DFT results

Within LAK on r2SCAN geometries, 4H-SiC (P63mc) with a substitutional Sn concentration of 1.0×10²¹/cm³ (2.08% of C lattice sites) (ordered neutral h-site dopants, 4 Si neighbors, undoped-host lattice (r2SCAN), site sym. 3m, w/o SOC) (remark: not checked against measurements; another form is close in energy, and other methods may prefer it) is found to have a conduction electron group velocity as a fraction of the undoped band's at the filling level for one electron per dopant atom, corrected for folding by the dopant superlattice of 0.98, a spectral weight of the unfolded conduction band at the hypothetical E_F for n = N_dopant of 92 %, a Sn-projected weight of the conduction band at the E_F expected for one electron per dopant of 3.9 % and a contribution of the replaced host atom to the conduction band before doping, at the Fermi level for one electron per dopant of 0.4 %.